First-principles data

compound  symmetry  method  n-type Fermi surface complexity factor N_v*K* from HSE06  effective mass m* of electrons along the axis of smallest mass from the HSE06 hybrid functional [m₀]  largest principal electron effective mass (HSE06) [m₀]  minimum same-k energy spacing from the lowest conduction band to the next near the conduction band minimum in HSE06 [eV]  assured N_v*K* for electrons (HSE06)  assured electron density-of-states effective mass (HSE06) [m₀]
tetragonal SbCl4F  I-4  HSE06  1.1  0.40  1.03  1  1.1  0.70